4H-SiC, Be at the C position, 4H polytype, charge +2, on the C site with 4 Si at 1.89 Å | r2SCAN (remark: such values missed their lab check) | ΔEB(C 1s) w.r.t. perfect bulk (initial-state approx., 1 atom, 3.3 Å from defect center): 0.69 eV | ΔEB(C 1s) w.r.t. perfect bulk (initial-state approx., 1 atom, 3.7 Å from defect center): 1.01 eV